Cd5Mg3S5Te3 [P3m1] was studied in r²SCAN (remark: without LO-TO splitting), where its highest zone-center phonon equals 374 cm-1.
Within vdW-DF-cx, Al2TiSi2 [P-3m1] (lattice fixed to that of ScAl2Si2) is found to have a density of states within about 0.2 eV of the Fermi level of 0.521 states/eV per atom.